DFT results

Cs1 La2 O4 Rb1 (space group P-6m2) / PET-OMat-S+D3(BJ) (machine-learned potential) / B0 67 GPa
As1 Ti1 Zr1 (space group I4/mmm), pressure: 5 GPa / PBEsol+SOC / electronic DOS in a window of about ±0.2 eV centered on the Fermi energy 0.534 states/eV per atom
Pt1 Se3 Te1 Zr1 (space group P3m1) / r2SCAN+rVV10 / average volume per atom 25 Å^3/atom
PtCoZnGa (space group F-43m) / MS-PBEl (remark: not the ground state) / average volume per atom 13 Å^3/atom
Co1 Nb1 Pb1 (space group F-43m) / HSE06 / average volume per atom 18 Å^3/atom
Cu1 Rh2 V1 (space group Fm-3m) / PET-MAD-S 1.6 (machine-learned potential) / formation energy -0.3 eV atom⁻¹
Ba1 Mo1 O6 Sr1 Zn1 (space group F-43m) / r2SCAN (remark: doubtful) / harmonic average of the effective mass of holes over crystal directions 0.752 mₑ
Fe3Al2Sn (space group P-3m1) / PET-OMat-S (machine-learned potential) / formation energy -0.1 eV atom⁻¹
C4 Nb2 V1 W1 (space group Cm) / PBEsol / elastic-constant Debye temperature TD 616.7 K
Pt1 Ru4 Ti1 (space group F-43m) / r2SCAN (remark: without LO-TO splitting) / highest Γ-point phonon frequency 336 cm⁻¹
Cu3Au-type Ni3In / HISS / net magnetization 0.3 Bohr magnetons per atom
Pt5 Zn1 (space group C2/m) / MACE-MPA-0 (machine-learned potential) / average volume per atom 15 Å^3/atom